We ran r²SCAN on Au6Ag2Pt (space group C2/m) and found that its unscreened intraband plasma energy is 7.08 eV, its lowest principal unscreened plasma frequency is 6.73 eV, its plasmonic quality factor −ε_1/ε_2 at 633 nm is 0.76, its solar absorptance α_s (opaque) is 28 %, its visible transmittance T_vis at a film thickness of 10 nm is 36 % and its spectral width of the hyperbolic regime is 0.00 eV.

We ran r²SCAN+rVV10 shifted to the HSE06 gap on AgTlCsBr6 (space group C2) and found that its calculated blueshift of the absorption onset from the bandgap is 0.09 eV, its direct optical absorption onset E_onset at 10 μm⁻¹ is 1.32 eV, its direct-transition absorption coefficient α(589 nm) is 14 per μm and its ideal solar cell efficiency for a 0.5 μm thick absorber with direct absorption only is 19.5 %.

When C4H6FKN2O6S (space group P-1) is calculated with r²SCAN+rVV10, the average volume of fluorine atoms by Bader partitioning is 14.5 Å3.

When Mg8Ca (space group I4/mmm) is calculated with r²SCAN, the smallest magnesium–magnesium separation d_min is 3.09 Å and the distance between the nearest calcium and magnesium atoms is 3.31 Å.

We ran r²SCAN+U on MnCoTeO6 (space group P4_2nm) and found that its Te 5p electron count per atom (filled states) is 1.2, its band center ε_5p − E_VBM of occupied Te states is -6.49 eV, its O 2p electron count per atom (filled states) is 5.0 and its band center ε_2p − E_VBM of occupied O states is -3.64 eV.

When Mo2FeTlO8 (space group Pnma) is calculated with r²SCAN+U, the thallium electric field gradient (V_zz) is -5.59 ×10²¹ V/m², the EFG asymmetry (Tl) is 0.12, the iron electric field gradient (V_zz) is -1.13 ×10²¹ V/m² and the EFG asymmetry (Fe) is 0.63.

We ran r²SCAN on MgBa2 (space group Pnma) and found that its volume per atom is 49.1 Å³ per atom.

When InAsSe3 (space group C2/m) is calculated with r²SCAN+rVV10, the elastic tensor component C11 is 18.2 GPa, the elastic tensor component C12 is 8.4 GPa, the elastic tensor component C13 is 17.0 GPa, the elastic tensor component C22 is 108 GPa, the elastic tensor component C23 is 9.7 GPa and the elastic tensor component C33 is 19.7 GPa.

When AlInHf4C2 (space group P-6m2) is calculated with r²SCAN (remark: metallic, and in good metals electrons carry most of the heat), the B/G ratio is 1.32, the speed of longitudinal sound waves is 5.16 km/s, the transverse wave speed c_T is 3.17 km/s, the average acoustic velocity is 3.50 km/s, the Θ_D is 404 K and the theoretical minimum κ_L is 0.96 W/mK.

We ran r²SCAN on GaPdNi (space group Pnma) and found that its volume per atom is 13.1 Å³ per atom.

We ran r²SCAN shifted to the HSE06 gap on SrNa2P4O12 (space group P4/nbm) and found that its refractive index perpendicular to the c axis at 589 nm is 1.58 and its refractive index along the c axis at 589 nm is 1.59.

When GaCuBa (space group P2_13) is calculated with r²SCAN, the reflectance at a wavelength of 450 nm is 53 %, the reflectance at a wavelength of 550 nm is 56 %, the reflectance at a wavelength of 633 nm is 56 % and the reflectance at a wavelength of 650 nm is 58 %.

We ran HSE on TaZrO4 (space group I4_1md) and found that its calculated band gap is 0.82 eV.

When La6SbSe5 (space group C2/m) is calculated with r²SCAN+rVV10 (remark: metallic, and in good metals electrons carry most of the heat), the B/G ratio is 1.98, the speed of longitudinal sound waves is 4.33 km/s, the transverse wave speed c_T is 2.38 km/s, the average acoustic velocity is 2.65 km/s, the Θ_D is 257 K and the theoretical minimum κ_L is 0.53 W/mK.

We ran HSE on ZnB3O7H3 (space group P2_1/c) and found that its calculated E_g^dir is 6.91 eV and its calculated E_g^SOC is 6.91 eV.

When HgTlNaS2 (space group C2/m) is calculated with r²SCAN+rVV10, the electron density-of-states effective mass is 0.66 mₑ, the 300 K effective density of conduction-band states N_C is 1.3e+19 cm^-3, the energy offset of the second conduction band from the first is 0.69 eV, the m_h* is 0.80 mₑ, the hole density-of-states effective mass is 2.8 mₑ and the N_v at room temperature is 1.2e+20 cm^-3.

When CoCs3Cl7 (space group P2_1/c) is calculated with r²SCAN+U+rVV10, the electron density-of-states effective mass is 3.7 mₑ, the 300 K effective density of conduction-band states N_C is 1.8e+20 cm^-3, the energy of the next same-spin conduction band above the lowest conduction band is 0.00 eV, the energy of the opposite-spin conduction band minimum above the CBM is 1.12 eV, the m_h* is 5.6 mₑ and the hole density-of-states effective mass is 2.9 mₑ.

We ran r²SCAN on Zn6AuAg (space group P-6m2) and found that its interband ε_2 at 3 eV is 15 and its interband ε_2 at 5 eV is 2.6.

We ran GW (G0W0 from r²SCAN) on layered perovskite Ti3Ag2La2O10 and found that its quasiparticle weight at the valence band maximum is 0.75 and its renormalisation factor Z at the conduction-band minimum is 0.81.

When Zr4Ge3Si (space group Pm) is calculated with r²SCAN, the N(E_F) is 0.18 per eV per atom.

When Cr2Al4Mn3O12 (space group C2/m) is calculated with r²SCAN+U shifted to the HSE06 gap, the index of refraction along b at a wavelength of 589 nm is 1.90, the principal index of refraction at λ = 589 nm with vibration direction 31° from c is 1.91 and the 589 nm refractive index along an indicatrix axis inclined at 55° to a is 1.95.

We ran r²SCAN on GaAgSc (space group Imm2) and found that its maximum ρλ over the transport axes is 25.0 ×10⁻¹⁶ Ω m².

When Sr4Pt2Ag (space group R-3m) is calculated with r²SCAN, the Pt 5d electron count per atom (filled states) is 9.6, the mean energy of the filled platinum 5d states measured from the Fermi level is -2.85 eV, the Ag 4d electron count per atom (filled states) is 9.9 and the mean energy of the filled silver 4d states measured from the Fermi level is -5.30 eV.

We ran r²SCAN on MoSc (space group Imma) and found that its volume-specific absorption cross-section σ_abs/V of a small sphere in H₂O (400–700 nm) is 11 μm²/μm³ and its volume-specific absorption cross-section σ_abs/V of a small sphere in H₂O (700–1350 nm) is 4.5 μm²/μm³.

When InAg3F8 (space group P1) is calculated with HSE, the magnitude of the largest Ag magnetic moment within atomic spheres is 0.62 μB and the magnitude of the largest F magnetic moment within atomic spheres is 0.18 μB.

We ran r²SCAN on V2GdEuO8 (space group I-4m2) and found that its electron density-of-states effective mass is 13 mₑ, its 300 K effective density of conduction-band states N_C is 1.2e+21 cm^-3, its energy of the next same-spin conduction band above the lowest conduction band is 2.57 eV, its energy of the opposite-spin conduction band minimum above the CBM is 0.03 eV, its m_h* is 14 mₑ and its hole density-of-states effective mass is 16 mₑ.

We ran r²SCAN+rVV10 shifted to the HSE06 gap on C16H28Co2N2O22P4 (space group P-1) and found that its direct optical absorption onset E_onset at 1 μm⁻¹ is 4.07 eV, its calculated blueshift of the absorption onset from the bandgap is 0.60 eV, its direct optical absorption onset E_onset at 10 μm⁻¹ is 4.11 eV, its direct-transition absorption coefficient α(589 nm) is 0.00 per μm and its ideal solar cell efficiency for a 0.5 μm thick absorber with direct absorption only is 0.4 %.

We ran r²SCAN on Fe3YSi2 (space group P6/mmm) and found that its distance between the nearest iron and silicon atoms is 2.40 Å and its distance between the nearest yttrium and silicon atoms is 2.96 Å.

We ran r²SCAN on Pt8Ni2Fe (space group C2/m) and found that its avg. Bader charge (Fe) is 1.03 e, its avg. Bader charge (Ni) is 0.48 e and its avg. Bader charge (Pt) is -0.25 e.

We ran r²SCAN on AlPdNi (space group P4/nmm) and found that its average volume of nickel atoms by Bader partitioning is 14.0 Å3, its average volume of palladium atoms by Bader partitioning is 19.9 Å3 and its average volume of aluminum atoms by Bader partitioning is 5.7 Å3.

We ran r²SCAN on PtFe3Sb8 (space group P2/m) and found that its volume per atom is 21.7 Å³ per atom.

We ran r²SCAN on NiDyC2 (space group Amm2) and found that its average volume of dysprosium atoms by Bader partitioning is 14.5 Å3, its average volume of nickel atoms by Bader partitioning is 12.3 Å3 and its average volume of carbon atoms by Bader partitioning is 10.6 Å3.